{"formula": "bare beta-Ga2O3(010)", "case": "reaction Ga(dmae)2* + Hdmae(g) → Ga(dmae)3* + H* (on O) (dmae = 2-dimethylaminoethoxide) at a top Ga atom (originally bonded to 3 O), A = 1.37 nm² per surface cell", "xc": "r²SCAN+rVV10", "remark": "not checked against measurements; a state may be metastable; crowded by its periodic images; the surface is metastable, as it has a lower form", "reaction energy of the ligand's uptake [eV]": -1.48}
{"formula": "Cl-terminated m-HfO2(-111) (9.2 Cl nm⁻²)", "case": "reaction Hf(CF3COO)* + Cl* + CF3COOH(g) → Hf(CF3COO)2* + HCl(g) at a top Hf atom (originally bonded to 4 O and 3 Cl), A = 1.31 nm² per surface cell", "xc": "RPBE//r²SCAN+rVV10", "remark": "not checked against measurements; includes the strain of a crowded layer; may include a rearrangement of the surface", "reaction energy of the ligand's uptake [eV]": -0.56}
{"formula": "(10-14) CoCl2 with one additional CoCl2 unit", "case": "reaction Co(THF)* + THF(g) → Co(THF)2* at the added Co atom (originally bonded to 4 Cl), A = 1.49 nm² per surface cell", "xc": "RPBE//r²SCAN+rVV10", "remark": "not checked against measurements; its electronic state is in doubt", "reaction energy of the ligand's uptake [eV]": -0.08}
{"formula": "surface-fluorinated monoclinic HfO2(-111) (F coverage: 18.3 atoms/nm²)", "case": "reaction Hf* + F* + Htfac(g) → Hf(tfac)* + HF(g) (tfac = trifluoroacetylacetonate) at a top Hf atom (originally bonded to 6 F; already out on the surface, 6.3 Å from its lattice site), rebuilt surface geometry, in-plane cell area 1.31 nm²", "xc": "ωB97M-V//r²SCAN+rVV10", "remark": "not checked against measurements; the surface has many rebuilt forms, and lower ones may exist; the surface is metastable, as it has a lower form", "reaction energy of the ligand's uptake [eV]": -1.25}
{"formula": "β-ZrF4(100) carrying one extra ZrF4 formula unit", "case": "reaction Zr(CH3COO)* + F* + CH3COOH(g) → Zr(CH3COO)2* + HF(g) at the added Zr atom (originally bonded to 6 F), A = 1.54 nm² per surface cell", "xc": "r²SCAN+rVV10", "remark": "not checked against measurements", "reaction energy of the ligand's uptake [eV]": -0.35}
{"formula": "bare bixbyite Sc2O3(111)", "case": "reaction Sc(Me2amd)* + H(Me2amd)(g) → Sc(Me2amd)2* + H* (on O) (Me2amd = N,N'-dimethylacetamidinate) at a top Sc atom (originally bonded to 5 O), 1.67 nm² cell", "xc": "RPBE//r²SCAN+rVV10", "remark": "not checked against measurements; a state may be metastable", "reaction energy of the ligand's uptake [eV]": 1.10}
{"formula": "CaF2(111) surface", "case": "reaction Ca* + F* + HI(g) → CaI* + HF(g) at a top Ca atom (originally bonded to 7 F), A = 1.52 nm² per surface cell", "xc": "r²SCAN+rVV10", "remark": "not checked against measurements", "reaction energy of the ligand's uptake [eV]": -0.20}
{"formula": "GaN(0001) at θ(Cl) = 0.75 ML with respect to top-layer Ga", "case": "reaction Ga(CH3COO)* + Cl* + CH3COOH(g) → Ga(CH3COO)2* + HCl(g) at a top Ga atom (originally bonded to 3 N and 2 Cl), A = 1.05 nm² per surface cell", "xc": "RPBE//r²SCAN+rVV10", "remark": "not checked against measurements; a state may be metastable; the polar slab has an unscreened field", "reaction energy of the ligand's uptake [eV]": 2.53}
{"formula": "HfF4(-111) surface", "case": "reaction Hf* + F* + HCl(g) → HfCl* + HF(g) at a top Hf atom (originally bonded to 6 F), A = 1.78 nm² per surface cell", "xc": "RPBE//r²SCAN+rVV10", "remark": "not checked against measurements", "reaction energy of the ligand's uptake [eV]": 0.30}
{"formula": "sixfold-coordinated site on ScF3(100)", "case": "reaction Sc* + NH3(g) → Sc(NH3)* at a top Sc atom (originally bonded to 6 F), A = 1.62 nm² per surface cell", "xc": "HSE06-D3(BJ)//r²SCAN+rVV10", "remark": "not checked against measurements; a state may be metastable", "reaction energy of the ligand's uptake [eV]": -1.28}
{"formula": "CdF2(111) surface", "case": "reaction Cd* + F* + Hacac(g) → Cd(acac)* + HF(g) at a top Cd atom (originally bonded to 7 F), A = 1.50 nm² per surface cell", "xc": "RPBE//r²SCAN+rVV10", "remark": "not checked against measurements", "reaction energy of the ligand's uptake [eV]": 1.20}
{"formula": "BaF2(111)", "case": "reaction Ba* + CO(g) → Ba(CO)* at a top Ba atom (originally bonded to 7 F), 1.48 nm² cell", "xc": "HSE06-D3(BJ)//r²SCAN+rVV10", "remark": "not checked against measurements", "reaction energy of the ligand's uptake [eV]": -0.21}
{"formula": "clean Y2O3(111) surface of the bixbyite phase", "case": "reaction YCl3* + pyridine(g) → YCl3(py)* (py = pyridine) at a top Y atom (originally bonded to 5 O), A = 1.94 nm² per surface cell", "xc": "ωB97M-V//r²SCAN+rVV10", "remark": "not checked against measurements; a state may be metastable", "reaction energy of the ligand's uptake [eV]": -0.57}
{"formula": "SnF4(001)", "case": "reaction Sn* + THF(g) → Sn(THF)* at a top Sn atom (originally bonded to 6 F), 1.65 nm² cell", "xc": "ωB97M-V//r²SCAN+rVV10", "remark": "not checked against measurements", "reaction energy of the ligand's uptake [eV]": -1.44}
{"formula": "β-Si3N4(0001) slab whose surface carries 6.0 F atoms and 6.0 NH species per nm²", "case": "reaction Si* + F* + H2O(g) → Si(OH)* + HF(g) at a top Si atom (originally bonded to 3 N and 1 F), A = 1.50 nm² per surface cell", "xc": "r²SCAN+rVV10", "remark": "not checked against measurements", "reaction energy of the ligand's uptake [eV]": 0.42}
{"formula": "clean (101) surface of anatase TiO2", "case": "reaction Ti(CH3COO)3* + CH3COOH(g) → Ti(CH3COO)4* + H* (on O) at a top Ti atom (originally bonded to 5 O), A = 1.55 nm² per surface cell", "xc": "HSE06-D3(BJ)//r²SCAN+rVV10", "remark": "not checked against measurements; a state may be metastable; the last uptake includes an O atom's return to its site", "reaction energy of the ligand's uptake [eV]": -1.13}
{"formula": "sixfold-coordinated site on the α-AlF3 (01-12) surface", "case": "reaction Al* + F* + CF3COOH(g) → Al(CF3COO)* + HF(g) at a top Al atom (originally bonded to 6 F), A = 1.92 nm² per surface cell", "xc": "ωB97M-V//r²SCAN+rVV10", "remark": "not checked against measurements", "reaction energy of the ligand's uptake [eV]": -1.08}
{"formula": "rutile SnO2(110) fluorinated to a coverage of 9.3 F atoms/nm²", "case": "reaction Sn(OiPr)3* + F* + iPrOH(g) → Sn(OiPr)4* + HF(g) at a top Sn atom (originally bonded to 5 O and 1 F), A = 1.29 nm² per surface cell", "xc": "RPBE//r²SCAN+rVV10", "remark": "not checked against measurements; a state may be metastable; crowded by its periodic images; sensitive to the slab's thickness", "reaction energy of the ligand's uptake [eV]": 1.56}
{"formula": "(100) HfF4 with one additional HfF4 unit", "case": "reaction HfBr3* + F* + SiBr4(g) → HfBr4* + SiFBr3(g) at the added Hf atom (originally bonded to 6 F), A = 1.52 nm² per surface cell", "xc": "r²SCAN+rVV10", "remark": "not checked against measurements; a state may be metastable", "reaction energy of the ligand's uptake [eV]": 0.03}
{"formula": "CuCl(110) surface", "case": "reaction Cu(NH3)* + NH3(g) → Cu(NH3)2* at a top Cu atom (originally bonded to 3 Cl), A = 1.60 nm² per surface cell", "xc": "rev-vdW-DF2//r²SCAN+rVV10", "remark": "not checked against measurements; a state is an ion pair, not a neutral adsorbed molecule; the whole slab distorted, so it may not be the real surface", "reaction energy of the ligand's uptake [eV]": -0.93}
{"formula": "MgF2(110) surface", "case": "reaction Mg* + F* + Htfac(g) → Mg(tfac)* + HF(g) (tfac = trifluoroacetylacetonate) at a top Mg atom (originally bonded to 5 F), A = 1.58 nm² per surface cell", "xc": "RPBE//r²SCAN+rVV10", "remark": "not checked against measurements", "reaction energy of the ligand's uptake [eV]": 0.43}